1. surface reaction TiI4* + SiI3* ⟶ TiI3* + SiI4* on the Si/Ti-terminated Ti5Si3(0001) slab: rev-vdW-DF2 (remark: the program warned about an electronic state; the barrier may be far too high, as the path may not begin at the reactant's lowest pose) Ti-I distance in the transition state (breaking bond) 4.35 Å, I-Si distance in the transition state (forming bond) 5.32 Å, magnitude of the transition state's imaginary frequency (rigid slab) 23 cm-1, zero-point correction to the forward barrier -0.02 eV